## AsKNa2S4 in I-42m, tetragonal
AM05 results
calculated maximum bandgap in the neighbourhood of the Fermi energy: 2.028 eV
calculated electronic gap between occupied and empty levels: 2.028 eV

## Cu2GaPdSc4(10-10) surface in R-3m, rhombohedral, d_slab = 6.6 Å
HISS results
remark: doubtful: it includes the strain energy of another functional's geometry
surface energy γ: 1.54 J/m2

## PtSeSn in Pca21, orthorhombic
HSE06 results
remark: doubtful: it includes the strain energy of another functional's geometry
enthalpy of formation: -0.70 eV atom⁻¹

## IrMgPtTi in I-4m2, tetragonal, substitutional Pd impurity at the Pt site, 1/8 substitution
vdW-DF-cx results
remark: doubtful: it includes the strain energy of another functional's geometry
energy of substitution: 0.58 eV